DFT results

| Formula | Space group | Case | Theory | Remark | Result |
|---|---|---|---|---|---|
| FeMnCaGe2 (104) surface | I-4m2 | - | r²SCAN | - | specific surface energy 1.08 J m-2 |
| YTlCs2Br6 | Fm-3m | - | r²SCAN+rVV10 | - | elastic shear modulus 5 GPa; modulus of elasticity 15 GPa |
| NiCo (10-11) surface | P-6m2 | - | r²SCAN | - | specific surface energy 2.49 J m-2 |
| VO2(M1) | P21/c | - | r²SCAN+U | - | elastic shear modulus 100 GPa; modulus of elasticity 257 GPa |
| GaAuSe2 | I-42d | - | r²SCAN+rVV10 | - | formation enthalpy -0.35 eV per atom |
| Hf4O | Cmce | - | r²SCAN | - | density 13.29 g/cc; energy relative to the most stable decomposition products 8 meV atom⁻¹; crystal binding energy relative to isolated atoms 6.83 eV per atom; density of states at the Fermi level 0.43 per eV per atom |
| Ni7O8 | Fm-3m | (311) surface | r²SCAN | may be polar | specific surface energy 1.75 J m-2 |
| Ti2Ge | P-62m | (11-21) surface | r²SCAN | - | specific surface energy 1.96 J m-2 |
| Ga2SiSe | Pna2_1 | - | r²SCAN+rVV10 | - | elastic shear modulus 38 GPa; modulus of elasticity 95 GPa |
| NaAlPO4F | C2/c | - | r²SCAN | - | formation enthalpy -2.94 eV per atom |
| Ga4Ti2Sc | I4/mmm | without spin polarization | r²SCAN | - | theoretical bandgap energy 0.00 eV |
| arsenopyrite-type OsAsS | - | - | r²SCAN | - | net magnetic moment μ 0.00 μB per atom |
| AlPtNaO4 | Imma | - | r²SCAN+rVV10 | - | elastic shear modulus 77 GPa; modulus of elasticity 201 GPa |
| Zn2SiTe4 | I-42m | - | G0W0 with spin-orbit coupling | - | theoretical bandgap energy 2.07 eV |
| TaTi3Ge2C2 | P3m1 | - | r²SCAN | - | net magnetic moment μ 0.00 μB per atom |
| Fe5Mn3 | Cmmm | - | r²SCAN | not an altermagnet | current spin polarization along the optimal direction 0.00 %; largest altermagnetic band splitting 0.00 eV; avg. altermagnetic splitting ΔE_avg 0.000 eV |